DFT results

According to HISS+SOC, BaSn2O3 in C2/c has a calculated minimum direct band gap of 2.530 eV and a hole conductivity effective mass (directional harmonic mean) of 0.713 m₀.
According to hybrid DFT (HSE06), a neutral Te vacancy (next to 1 Ca, 3 Pb and 2 Sr) in SrCaPb2Te4 in P2/m (32-atom cell, from the pure elements) (remark: doubtful: it includes the strain energy of another functional's geometry) has a ΔE_f of 3.04 eV.
According to DFT (PBEsol), the (100) surface of BaAlSiF in P4/nmm (8.4 Å film) has a surface energy σ of 0.76 J/m^2.
According to PET-OMat-S (machine-learned potential), Ca4LaSe5 in I4/mmm has an elastic stiffness c44 of 24.44 GPa, a Poisson's ratio from the Hill-averaged bulk and shear moduli of 0.241, a v_L (polycrystal) of 4.718 km s⁻¹, a polycrystalline shear wave velocity of 2.756 km s⁻¹ and an elastic Debye temperature θ_D of 303.2 K.
At the DFT (PBEsol) level, a neutral Se-on-S antisite (Se_S) in Zn4SSeTe2 in Pmm2 (32-atom cell, from the pure elements) shows a ΔE_f of 0.17 eV.
At the DFT (r2SCAN) level, Mn substituting for Ti in TiNb6Ga in Amm2 (1 in 4) shows an a-axis lattice constant of 3.368 Å, a b-axis lattice constant of 9.105 Å, a lattice constant c of 9.050 Å, an average distance from the dopant site to its 14 nearest neighbors of 2.971 Å and a relative change in volume per atom of -1.115 %.
At the DFT (r2SCAN) level, AgAlSiSe4 in I-4 shows an a-axis lattice constant of 5.821 Å and a lattice constant c of 10.23 Å.
At the DFT (r2SCAN) level, the (100) face of AgCuS in Pnma (15.9 Å film) shows an electron affinity χ of 2.95 eV.